First-principles data

We ran HSE06+D3 on a two-dimensional crystal of Bi₅SbSe₂Te₇ (Cm, #8) (layer number N = 1) and found that its mean distance to the nearest neighbour is 3.023 Å, its height between the outermost atoms is 7.346 Å, its lattice constant a is 4.282 Å and its lattice constant b is 22.29 Å.
When a two-dimensional crystal of Bi₂S₂Te (R3m, #160) (layer number N = 1) is calculated with HSE06+D3, the mean distance to the nearest neighbour is 2.882 Å, the height between the outermost atoms is 6.790 Å and the lattice constant a is 4.113 Å.
When BaAl₂Te₄(100) surface (P4/nbm, #125) (4.2 Å slab) is calculated with HSE06, the mean distance to the nearest neighbour is 2.765 Å, the distance between the film's outermost nuclei is 2.749 Å and the shortest distance between two atoms is 2.632 Å.
When the (110) surface of ZrPd2Ag (P4/mmm) (9.7 Å film) is calculated with r²SCAN, the mean distance to the nearest neighbour is 2.720 Å, the distance between the film's outermost nuclei is 7.632 Å and the shortest distance between two atoms is 2.665 Å.
When rhombohedral Po(101̄0) surface (12.4 Å slab) is calculated with GGA-PBEsol, the mean distance to the nearest neighbour is 3.071 Å, the distance between the film's outermost nuclei is 10.49 Å and the shortest distance between two atoms is 2.993 Å.
We ran r²SCAN on Ir₄Pt₅(100) surface (I4/mmm, #139) (16.5 Å slab) and found that its mean distance to the nearest neighbour is 2.656 Å, its distance between the film's outermost nuclei is 14.94 Å and its shortest distance between two atoms is 2.537 Å.
We ran r²SCAN on fluorite-type PtAl₂(311) surface (Fm3̄m, #225) (7.1 Å slab) and found that its mean distance to the nearest neighbour is 2.463 Å, its distance between the film's outermost nuclei is 5.967 Å and its shortest distance between two atoms is 2.434 Å.
When orthorhombic CsO₄I(001) surface (21.6 Å slab) is calculated with HSE06, the mean distance to the nearest neighbour is 1.989 Å, the distance between the film's outermost nuclei is 19.78 Å and the shortest distance between two atoms is 1.762 Å.
When NiAuSnSb(112̄0) surface (P3m1, #156) (10.3 Å slab) is calculated with r²SCAN, the mean distance to the nearest neighbour is 2.575 Å, the distance between the film's outermost nuclei is 8.346 Å and the shortest distance between two atoms is 2.482 Å.
We ran r²SCAN on Ni₂SnSb(100) surface (Pbcm, #57) (7.9 Å slab) and found that its mean distance to the nearest neighbour is 2.522 Å, its distance between the film's outermost nuclei is 5.960 Å and its shortest distance between two atoms is 2.480 Å.
When CaIr₂SiGe(100) surface (P4/nmm, #129) (6.2 Å slab) is calculated with r²SCAN, the mean distance to the nearest neighbour is 2.526 Å, the distance between the film's outermost nuclei is 4.343 Å and the shortest distance between two atoms is 2.348 Å.
When HgZn₄Te₅(112̄0) surface (R3m, #160) (8.7 Å slab) is calculated with r²SCAN, the mean distance to the nearest neighbour is 2.622 Å, the distance between the film's outermost nuclei is 7.674 Å and the shortest distance between two atoms is 2.589 Å.
When In₄GaP₄As(100) surface (Imm2, #44) (4.1 Å slab) is calculated with HSE06, the mean distance to the nearest neighbour is 2.446 Å, the distance between the film's outermost nuclei is 4.172 Å and the shortest distance between two atoms is 2.288 Å.
When La₃Cu(100) surface (Imm2, #44) (9.0 Å slab) is calculated with r²SCAN, the mean distance to the nearest neighbour is 3.002 Å, the distance between the film's outermost nuclei is 7.487 Å and the shortest distance between two atoms is 2.897 Å.
We ran r²SCAN on BaZn₂Al₅(010) surface (Immm, #71) (11.0 Å slab) and found that its mean distance to the nearest neighbour is 2.667 Å, its distance between the film's outermost nuclei is 9.982 Å and its shortest distance between two atoms is 2.482 Å.
When the (10-10) surface of ZrAuIn (P-62m) (18.7 Å film) is calculated with r²SCAN, the mean distance to the nearest neighbour is 2.791 Å, the distance between the film's outermost nuclei is 16.94 Å and the shortest distance between two atoms is 2.694 Å.